{"compound": "one Ar atom on free-standing graphene with a six-atom hole (one ring) whose 6 rim atoms each carry one H", "method": "r2SCAN+rVV10", "zero-point correction to the energy relative to the free gas (at the transition state for passing through) [eV]": 0.032}
{"compound": "one HCl molecule on free-standing monolayer h-BN with a ten-atom hole (two fused rings) whose 8 rim atoms each carry one H", "system": "the relaxed defect's two sides differ, and one is called the upper", "method": "r2SCAN+rVV10", "zero-point correction to the energy relative to the free gas (at the transition state for passing through) [eV]": 0.043}
{"compound": "one Ne atom on free-standing graphene with a divacancy whose 4 rim atoms are replaced by O", "method": "r2SCAN+rVV10", "zero-point correction to the energy relative to the free gas (at the transition state for passing through) [eV]": 0.054}
{"compound": "one He atom on free-standing monolayer h-BN with a six-atom hole (one ring) whose 6 rim atoms each carry one H", "method": "r2SCAN+rVV10", "zero-point correction to the energy relative to the free gas (at the transition state for passing through) [eV]": 0.048}
{"compound": "atomic argon (one atom) on a pristine freestanding monolayer h-BN nanosheet", "method": "r2SCAN+rVV10", "remark": "bonds of the sheet break open", "zero-point correction to the energy relative to the free gas (at the transition state for passing through) [eV]": 0.040}
{"compound": "single Ne atom on a freestanding h-BN monolayer with one B vacancy", "method": "r2SCAN+rVV10", "zero-point correction to the energy relative to the free gas (at the transition state for passing through) [eV]": 0.050}
{"compound": "one Ar atom on free-standing monolayer 1H-WS2 with two S vacancies, one in each face and as close as they can be", "method": "r2SCAN+rVV10", "remark": "bonds of the sheet break open; new bonds form within the sheet; an electronic state is unsure", "zero-point correction to the energy relative to the free gas (at the transition state for passing through) [eV]": 0.034}